Computed values

crystal & symmetry & system & functional & remark & result \\
\hline
hexagonal SnCuY & No. 186 & - & optB86b-vdW & - & D(E) averaged from about 0.2 eV below to about 0.2 eV above EF 0.163 states/eV per atom \\
cubic CuRu2Ta & No. 225 & - & BEEF-vdW & - & D(E) averaged from about 0.2 eV below to about 0.2 eV above EF 1.327 states/eV per atom; mean Fermi speed 2.787 10⁵ m/s; VRH shear modulus G 75.55 GPa; Young's modulus E in the Hill approximation 203.6 GPa; elastic tensor component C11 273.9 GPa; elastic tensor component C12 196.1 GPa \\
BaMg & Imma & - & rev-vdW-DF2 & - & D(E) averaged from about 0.2 eV below to about 0.2 eV above EF 0.963 states/eV per atom; mean Fermi speed 4.073 10⁵ m/s \\
Re5Ga & Cmmm & +3% biaxial strain in the (100) plane & r2SCAN & - & D(E) averaged from about 0.2 eV below to about 0.2 eV above EF 0.947 states/eV per atom; energy relative to the unstrained structure 28.88 meV atom⁻¹; mean in-plane normal stress in the tension-positive convention 9.539 GPa \\
TiNbWAl & P4mm & at 7.5 GPa & HISS+SOC & - & D(E) averaged from about 0.2 eV below to about 0.2 eV above EF 0.286 states/eV per atom; mean Fermi speed 3.981 10⁵ m/s \\
hexagonal Al3Co2Sr & No. 191 & - & LDA & doubtful & D(E) averaged from about 0.2 eV below to about 0.2 eV above EF 0.714 states/eV per atom \\
BaPt2Al2 & I4/mmm & - & optPBE-vdW & - & D(E) averaged from about 0.2 eV below to about 0.2 eV above EF 0.449 states/eV per atom \\
hexagonal close-packed Rh & - & at 12 GPa & HSE06 & - & D(E) averaged from about 0.2 eV below to about 0.2 eV above EF 1.238 states/eV per atom \\
trigonal Os3As2 & No. 164 & +3% [0001]/[11-20] shear strain & r2SCAN & - & D(E) averaged from about 0.2 eV below to about 0.2 eV above EF 0.656 states/eV per atom; energy relative to the unstrained structure 4.241 meV atom⁻¹; shear stress τ 2.875 GPa \\
tetragonal In3PtLa & No. 107 & +1% (001) biaxial strain & LDA & - & D(E) averaged from about 0.2 eV below to about 0.2 eV above EF 0.506 states/eV per atom \\
tetragonal Cu5Ag & No. 123 & at 20 GPa & HSE06 & - & D(E) averaged from about 0.2 eV below to about 0.2 eV above EF 0.212 states/eV per atom \\
tetragonal Pt3WMg2 & No. 123 & - & WC & - & D(E) averaged from about 0.2 eV below to about 0.2 eV above EF 0.385 states/eV per atom \\
hcp Pb & - & - & N12 & - & D(E) averaged from about 0.2 eV below to about 0.2 eV above EF 0.554 states/eV per atom; mean Fermi speed 11.55 10⁵ m/s \\
cubic InPd & No. 198 & - & AM05 & - & D(E) averaged from about 0.2 eV below to about 0.2 eV above EF 0.289 states/eV per atom \\
orthorhombic Co2W & No. 71 & - & AM05 & - & D(E) averaged from about 0.2 eV below to about 0.2 eV above EF 1.321 states/eV per atom; mean Fermi speed 2.529 10⁵ m/s; DOS spin polarization near EF -27.59 %; maximum local spin moment 0.416 Bohr magnetons \\
tetragonal GaNi2Pd & No. 123 & +1.6% (110) biaxial strain & MS-PBEl & - & D(E) averaged from about 0.2 eV below to about 0.2 eV above EF 0.520 states/eV per atom; mean Fermi speed 3.205 10⁵ m/s; DOS spin polarization near EF -59.98 %; maximum local spin moment 0.512 Bohr magnetons; energy relative to the unstrained structure 6.007 meV atom⁻¹; mean in-plane normal stress in the tension-positive convention 5.044 GPa \\